Computed values

Task: estimate the ωB97X-D3(BJ) result for gaseous c-C4F8O⁺ (doublet, cation of: octafluorotetrahydrofuran).
Answer: zero-point energy 1.425 eV